First-principles data

According to HSE06, Sr3V2O6 (space group P-1) has a computed direct gap Eg^dir of 2.50 eV.
According to r2SCAN, La2RhPt3As4 (space group P-4m2) has a mean imaginary dielectric constant ε₂ due to interband transitions at wavelengths of 800 to 2500 nm of 31.